AgIn5Se4S4 [P-42m] (300 K) was studied in r²SCAN+rVV10, where its cubic forces at classical thermal displacements percent of harmonic equals 20, its four phonon percent of heat carrying phonons scattering equals 25 and its tunnelling percent of conductivity equals 7.